{"formula": "P2 S6 Th1", "sg": "P42/m, #84", "case": "neutral V_S center (2-fold site), 36-atom cell, from the pure elements", "xc": "r2SCAN", "E_f [eV]": 1.33}
{"formula": "C1 Si11", "sg": "P-4m2, #115", "case": "neutral C_i center, 48-atom cell, Si-rich", "xc": "HSE06", "remark": "doubtful: it includes the strain energy of another functional's geometry", "E_f [eV]": 1.78}
{"formula": "Pt5Ag6", "sg": "Cm", "case": "neutral Pt vacancy (next to 7 Ag and 5 Pt), 33-atom cell, Ag-rich", "xc": "PET-OMat-S (machine-learned potential)", "E_f [eV]": 1.21}
{"formula": "Ag2 Al1 F6 Na1", "sg": "R-3, #148", "case": "neutral H_i center, 30-atom cell, from the pure elements", "xc": "r2SCAN", "E_f [eV]": 1.72}
{"formula": "Pd4Au", "sg": "Immm", "case": "neutral Pd vacancy (next to 1 Au and 11 Pd), 35-atom cell, Pd-rich", "xc": "r2SCAN+SOC", "remark": "doubtful: it includes the strain energy of another functional's geometry", "E_f [eV]": 1.28}
{"formula": "Ga2Al3BAs6", "sg": "Cm", "case": "neutral Ga interstitial, 72-atom cell, from the pure elements", "xc": "N12", "remark": "doubtful: it includes the strain energy of another functional's geometry", "E_f [eV]": 1.01}
{"formula": "Se1 Sn1 Sr1 Te1", "sg": "Pmm2, #25", "case": "neutral Sn_Sr center, 32-atom cell, from the pure elements", "xc": "r2SCAN", "E_f [eV]": 3.88}
{"formula": "In4GaAlP6", "sg": "P3m1", "case": "neutral In vacancy (site 1 of 4), 48-atom cell, from the pure elements", "xc": "PET-OMat-S (machine-learned potential)", "E_f [eV]": 3.65}
{"formula": "Au2 Ga2 Hf1 La1", "sg": "Amm2, #38", "case": "neutral V_Ga center, 24-atom cell, from the pure elements", "xc": "r2SCAN", "E_f [eV]": 2.09}
{"formula": "V3Cr5", "sg": "P4/mmm", "case": "neutral Cr vacancy (next to 9 Cr and 5 V), 32-atom cell, Cr-rich", "xc": "LDA", "remark": "doubtful: it includes the strain energy of another functional's geometry", "E_f [eV]": 3.74}
{"formula": "C1 Nb10 Si6", "sg": "P-31m, #162", "case": "neutral V_Si center, 34-atom cell, from the pure elements", "xc": "HSE06", "remark": "doubtful: it includes the strain energy of another functional's geometry", "E_f [eV]": 3.67}
{"formula": "Y2PdAg", "sg": "P4/mmm", "case": "neutral Y interstitial, 32-atom cell, from the pure elements", "xc": "r2SCAN", "E_f [eV]": 3.59}
{"formula": "Ge5Si7", "sg": "P2", "case": "neutral Ge interstitial, 48-atom cell, Ge-rich", "xc": "PBEsol", "E_f [eV]": 3.36}
{"formula": "Al2 As1 Ga4 Sb5", "sg": "P1, #1", "case": "neutral Ga_Al center (next to 4 Sb), 36-atom cell, from the pure elements", "xc": "optB88-vdW", "remark": "doubtful: it includes the strain energy of another functional's geometry", "E_f [eV]": 0.17}
{"formula": "Fe1 Ir1 Pd1 Rh1", "sg": "P4mm, #99", "case": "neutral Ir_Rh center, 32-atom cell, from the pure elements", "xc": "LDA", "remark": "doubtful: it includes the strain energy of another functional's geometry", "E_f [eV]": 0.08}
{"formula": "Ga2 S1 Se2", "sg": "Cc, #9", "case": "neutral V_S center, 30-atom cell, from the pure elements", "xc": "PBEsol", "E_f [eV]": 1.49}
{"formula": "Ag1 Au2 Zn1", "sg": "P4/mmm, #123", "case": "neutral Ag_Au center, 32-atom cell, from the pure elements", "xc": "PBEsol", "E_f [eV]": 0.16}
{"formula": "NbCr", "sg": "Pm-3m", "case": "neutral Cr vacancy, 32-atom cell, Cr-rich", "xc": "r2SCAN-L", "remark": "doubtful: it includes the strain energy of another functional's geometry", "E_f [eV]": 1.77}
{"formula": "Fe2 Nb1 Pd1", "sg": "P4/mmm, #123", "case": "neutral Nb_Pd center, 32-atom cell, from the pure elements", "xc": "MACE-MPA-0 (machine-learned potential)", "E_f [eV]": 1.17}
{"formula": "Au1 In2 Ni1 Pd1", "sg": "P3m1, #156", "case": "neutral Ni_Pd center (next to 4 Au, 4 In and 3 Pd), 30-atom cell, from the pure elements", "xc": "r2SCAN+rVV10", "E_f [eV]": 0.61}
{"formula": "Mg5 Sr1", "sg": "P4/mmm, #123", "case": "neutral V_Sr center, 54-atom cell, Mg-rich", "xc": "r2SCAN+SOC", "remark": "doubtful: it includes the strain energy of another functional's geometry", "E_f [eV]": 1.29}
{"formula": "N2 Zr3", "sg": "R-3c, #167", "case": "neutral V_N center, 30-atom cell, Zr-rich", "xc": "LAK", "remark": "doubtful: it includes the strain energy of another functional's geometry", "E_f [eV]": -0.03}
{"formula": "Ca2 Ir3 Rh1 Sn4", "sg": "P-4m2, #115", "case": "neutral V_Sn center (site 1 of 3), 30-atom cell, from the pure elements", "xc": "PBEsol", "E_f [eV]": 2.64}
{"formula": "chalcopyrite CuTlS2", "case": "neutral Tl_S center, 32-atom cell, from the pure elements", "xc": "vdW-DF2", "E_f [eV]": 0.27}
{"formula": "ordered PdGa0.25Al0.75", "sg": "R3, #146", "case": "neutral N_i center, 32-atom cell, from the pure elements", "xc": "r2SCAN+SOC", "remark": "doubtful: it includes the strain energy of another functional's geometry", "E_f [eV]": 1.99}
{"formula": "P1 Pd3 Sr1", "sg": "C2/m, #12", "case": "neutral P_i center, 30-atom cell, from the pure elements", "xc": "HSE06", "remark": "doubtful: it includes the strain energy of another functional's geometry", "E_f [eV]": 0.81}
{"formula": "Au1 Ba3", "sg": "Cmcm, #63", "case": "neutral V_Au center, 24-atom cell, Au-rich", "xc": "PET-OMat-S (machine-learned potential)", "E_f [eV]": 1.69}
{"formula": "Ba2 Bi1 Mg4 Sn3", "sg": "P-4m2, #115", "case": "neutral Bi_Ba center, 30-atom cell, from the pure elements", "xc": "rev-vdW-DF2", "remark": "doubtful: it includes the strain energy of another functional's geometry", "E_f [eV]": 3.01}
{"formula": "As5 B3 Ga3 N1", "sg": "P2, #3", "case": "neutral N_i center, 24-atom cell, from the pure elements", "xc": "r2SCAN", "remark": "doubtful", "E_f [eV]": 0.45}
{"formula": "ordered Cd0.2Zn0.8Te", "sg": "I-4, #82", "case": "neutral V_Te center (next to 1 Cd and 3 Zn), 30-atom cell, from the pure elements", "xc": "r2SCAN+SOC", "remark": "doubtful: it includes the strain energy of another functional's geometry", "E_f [eV]": 3.05}
{"formula": "La2 O6 Pb1 Sn1", "sg": "R3, #146", "case": "neutral V_Pb center, 40-atom cell, from the pure elements", "xc": "HSE06", "remark": "doubtful: it includes the strain energy of another functional's geometry", "E_f [eV]": 2.35}
{"formula": "In7As5Sb2", "sg": "I-4m2", "case": "neutral In vacancy (site 4 of 4), 28-atom cell, from the pure elements", "xc": "LDA", "remark": "doubtful: it includes the strain energy of another functional's geometry", "E_f [eV]": 3.70}